Calculated properties

Within ωB97X-D3(BJ), gaseous WF6(thf)⁻ (doublet, in loosely held pieces, anion of: hexafluoro(tetrahydrofuran)tungsten) is found to have a q_Hirshfeld(W) of 0.70 e, a minimum Hirshfeld atomic charge q(F) of -0.29 e, a most positive fluorine Hirshfeld atomic charge of -0.25 e, an integrated spin density on the W atom (Hirshfeld partitioning) of 0.78, a lowest Hirshfeld spin population on a single F atom of 0.02 and a maximum Hirshfeld atomic spin population for F of 0.06.